Within r²SCAN, the (0001) facet of Pd<sub>3</sub>Ni (P6<sub>3</sub>/mmc) (8.8 Å thick film) is found to have a ⟨d<sub>NN</sub>⟩ of 2.603 angstrom, a z<sub>max</sub> − z<sub>min</sub> of the slab's atomic positions of 6.649 angstrom and a smallest interatomic separation of 2.588 angstrom.